Calculated properties

Calculations on a Nᵢ-Hᵢ pair in monoclinic hafnium(IV) oxide (N↑ − N↓ equivalent to 0 μB at q = 0 and 1 μB at q = -1) with DFT-r2SCAN (remark: one charge is never the lowest (negative U); from an extrapolated curve; such values missed their lab check) yield a lattice relaxation energy in charge state -1, starting from the relaxed structure of charge state 0 of 3.12 eV and a dimensionless Huang–Rhys coupling constant S for the defect relaxing in charge state -1 from its charge 0 geometry of 81.
Calculations on Oᵢ in gallium mononitride (N↑ − N↓ equivalent to 1 μB at q = -1 and 0 μB at q = -2, higher-lying local minimum at q = -1) with HISS (remark: one charge is never the lowest (negative U); such values missed their lab check) yield a lattice relaxation energy in charge state -1, starting from the relaxed structure of charge state -2 of 0.91 eV, a dimensionless Huang–Rhys coupling constant S for the defect relaxing in charge state -1 from its charge -2 geometry of 27, an effective phonon frequency ħΩ for charge state -1 in the -1/-2 configuration coordinate diagram of 30 meV, a lattice relaxation energy in charge state -2, starting from the relaxed structure of charge state -1 of 1.39 eV, a dimensionless Huang–Rhys coupling constant S for the defect relaxing in charge state -2 from its charge -1 geometry of 38 and an effective phonon frequency ħΩ for charge state -2 in the -1/-2 configuration coordinate diagram of 34 meV.
Calculations on Co_Si in 4H-carborundum [P6₃mc, #186] (at the h site of Si, total magnetic moment 1 μ_B for q = 0 and 2 μ_B for q = -1, metastable configuration for q = -1) with HISS (remark: such values missed their lab check) yield a lattice relaxation energy in charge state 0, starting from the relaxed structure of charge state -1 of 0.33 eV, a dimensionless Huang–Rhys coupling constant S for the defect relaxing in charge state 0 from its charge -1 geometry of 5.1, an effective phonon frequency ħΩ for charge state 0 in the 0/-1 configuration coordinate diagram of 56 meV, a lattice relaxation energy in charge state -1, starting from the relaxed structure of charge state 0 of 0.35 eV, a dimensionless Huang–Rhys coupling constant S for the defect relaxing in charge state -1 from its charge 0 geometry of 5.2 and an effective phonon frequency ħΩ for charge state -1 in the 0/-1 configuration coordinate diagram of 60 meV.
Calculations on a vacancy of Ga next to a vacancy of O in InGaZnO4 [P2/m] (with its cations ordered, on the O site with 2 Ga + 2 Zn neighbours at a mean 2.03 Å, net spin 1 μB at charge +2 and 2 μB at charge +1, in a metastable form at charge +1) with DFT-r2SCAN (remark: one charge is never the lowest (negative U); a lower electronic state was found; one charge would lose its carrier to a band; from an extrapolated curve; such values missed their lab check) yield a lattice relaxation energy in charge state +1, starting from the relaxed structure of charge state +2 of 0.88 eV and a dimensionless Huang–Rhys coupling constant S for the defect relaxing in charge state +1 from its charge +2 geometry of 42.
Calculations on Pt on Ge's site in diamond-cubic Ge [Fd-3m] (net spin 1 μB at charge -1 and 0 μB at charge -2) with DFT-HSE06 (remark: the spin is unsure; such values missed their lab check) yield a lattice relaxation energy in charge state -1, starting from the relaxed structure of charge state -2 of 0.11 eV, a dimensionless Huang–Rhys coupling constant S for the defect relaxing in charge state -1 from its charge -2 geometry of 11, an effective phonon frequency ħΩ for charge state -1 in the -1/-2 configuration coordinate diagram of 10 meV, a lattice relaxation energy in charge state -2, starting from the relaxed structure of charge state -1 of 0.12 eV, a dimensionless Huang–Rhys coupling constant S for the defect relaxing in charge state -2 from its charge -1 geometry of 14 and an effective phonon frequency ħΩ for charge state -2 in the -1/-2 configuration coordinate diagram of 9 meV.
With DFT-r2SCAN, we obtain for a vacancy of O in monoclinic ZrO2 [P21/c] (on the O site with 4 Zr neighbours at a mean 2.21 Å, net spin 0 μB at charge 0 and 1 μB at charge -1) (remark: from an extrapolated curve; such values missed their lab check) a lattice relaxation energy in charge state -1, starting from the relaxed structure of charge state 0 of 0.55 eV and a dimensionless Huang–Rhys coupling constant S for the defect relaxing in charge state -1 from its charge 0 geometry of 12.
With DFT-r2SCAN, we obtain for interstitial Ca in diamond cubic Si [Fd-3m] (net spin 1 μB at charge +1 and 2 μB at charge 0) (remark: the spin is unsure; such values missed their lab check) a lattice relaxation energy in charge state +1, starting from the relaxed structure of charge state 0 of 0.01 eV and a lattice relaxation energy in charge state 0, starting from the relaxed structure of charge state +1 of 0.01 eV.
With DD-r2SCAN, we obtain for a vacancy of P in zinc-blende InP [F-43m] (net spin 0 μB at charge +1 and 1 μB at charge 0) (remark: one charge is never the lowest (negative U); such values missed their lab check) a lattice relaxation energy in charge state +1, starting from the relaxed structure of charge state 0 of 0.35 eV, a dimensionless Huang–Rhys coupling constant S for the defect relaxing in charge state +1 from its charge 0 geometry of 40, an effective phonon frequency ħΩ for charge state +1 in the +1/0 configuration coordinate diagram of 8 meV, a lattice relaxation energy in charge state 0, starting from the relaxed structure of charge state +1 of 0.48 eV, a dimensionless Huang–Rhys coupling constant S for the defect relaxing in charge state 0 from its charge +1 geometry of 48 and an effective phonon frequency ħΩ for charge state 0 in the +1/0 configuration coordinate diagram of 10 meV.
With DFT-HSE06, we obtain for Li on Ga's site in beta-Ga2O3 [C2/m] (on the Ga site with 4 O neighbours at a mean 1.84 Å, net spin 1 μB at charge -1 and 0 μB at charge -2, in a metastable form at charge -2) (remark: such values missed their lab check) a lattice relaxation energy in charge state -1, starting from the relaxed structure of charge state -2 of 1.04 eV, a dimensionless Huang–Rhys coupling constant S for the defect relaxing in charge state -1 from its charge -2 geometry of 24, an effective phonon frequency ħΩ for charge state -1 in the -1/-2 configuration coordinate diagram of 37 meV, a lattice relaxation energy in charge state -2, starting from the relaxed structure of charge state -1 of 1.38 eV, a dimensionless Huang–Rhys coupling constant S for the defect relaxing in charge state -2 from its charge -1 geometry of 30 and an effective phonon frequency ħΩ for charge state -2 in the -1/-2 configuration coordinate diagram of 42 meV.
With DFT-r2SCAN, we obtain for V_N in beta-trisilicon tetranitride (3-fold Si-coordinated N site, mean distance 1.74 Å, total magnetic moment 1 μB for q = 0 and 0 μB for q = -1, metastable configuration for q = 0) (remark: such values missed their lab check) a lattice relaxation energy in charge state 0, starting from the relaxed structure of charge state -1 of 0.97 eV, a dimensionless Huang–Rhys coupling constant S for the defect relaxing in charge state 0 from its charge -1 geometry of 18, an effective phonon frequency ħΩ for charge state 0 in the 0/-1 configuration coordinate diagram of 47 meV, a lattice relaxation energy in charge state -1, starting from the relaxed structure of charge state 0 of 1.01 eV, a dimensionless Huang–Rhys coupling constant S for the defect relaxing in charge state -1 from its charge 0 geometry of 17 and an effective phonon frequency ħΩ for charge state -1 in the 0/-1 configuration coordinate diagram of 53 meV.
With DD-r2SCAN, we obtain for Hg_Si in zinc-blende Si₀.₅Ge₀.₅ (ordered alloy, total magnetic moment 1 μB for q = -1 and 0 μB for q = -2) (remark: such values missed their lab check) a lattice relaxation energy in charge state -1, starting from the relaxed structure of charge state -2 of 0.09 eV, a dimensionless Huang–Rhys coupling constant S for the defect relaxing in charge state -1 from its charge -2 geometry of 5.7, an effective phonon frequency ħΩ for charge state -1 in the -1/-2 configuration coordinate diagram of 15 meV, a lattice relaxation energy in charge state -2, starting from the relaxed structure of charge state -1 of 0.13 eV, a dimensionless Huang–Rhys coupling constant S for the defect relaxing in charge state -2 from its charge -1 geometry of 7.5 and an effective phonon frequency ħΩ for charge state -2 in the -1/-2 configuration coordinate diagram of 17 meV.
Calculations on V_Al in alpha-aluminum(III) oxide [R3̄c, #167] (N↑ − N↓ equivalent to 2 μB at q = +1 and 3 μB at q = 0, higher-lying local minimum at q = 0) with HISS (remark: a lower electronic state was found; such values missed their lab check) yield a lattice relaxation energy in charge state +1, starting from the relaxed structure of charge state 0 of 1.64 eV and a lattice relaxation energy in charge state 0, starting from the relaxed structure of charge state +1 of 5.61 eV.
Calculations on Au_Si in low quartz (silicon(IV) oxide) (N↑ − N↓ equivalent to 1 μB at q = -2 and 0 μB at q = -3, higher-lying local minimum at q = -2) with DFT-r2SCAN (remark: an unsure charge correction; such values missed their lab check) yield a lattice relaxation energy in charge state -2, starting from the relaxed structure of charge state -3 of 1.23 eV, a dimensionless Huang–Rhys coupling constant S for the defect relaxing in charge state -2 from its charge -3 geometry of 65, an effective phonon frequency ħΩ for charge state -2 in the -2/-3 configuration coordinate diagram of 14 meV, a lattice relaxation energy in charge state -3, starting from the relaxed structure of charge state -2 of 1.36 eV, a dimensionless Huang–Rhys coupling constant S for the defect relaxing in charge state -3 from its charge -2 geometry of 64 and an effective phonon frequency ħΩ for charge state -3 in the -2/-3 configuration coordinate diagram of 17 meV.
With DD-r2SCAN, we obtain for V_Al in aluminium nitride (N↑ − N↓ equivalent to 1 μB at q = -2 and 0 μB at q = -3, higher-lying local minimum at q = -2) (remark: such values missed their lab check) a lattice relaxation energy in charge state -2, starting from the relaxed structure of charge state -3 of 0.82 eV, a dimensionless Huang–Rhys coupling constant S for the defect relaxing in charge state -2 from its charge -3 geometry of 13, an effective phonon frequency ħΩ for charge state -2 in the -2/-3 configuration coordinate diagram of 55 meV, a lattice relaxation energy in charge state -3, starting from the relaxed structure of charge state -2 of 0.89 eV, a dimensionless Huang–Rhys coupling constant S for the defect relaxing in charge state -3 from its charge -2 geometry of 13 and an effective phonon frequency ħΩ for charge state -3 in the -2/-3 configuration coordinate diagram of 59 meV.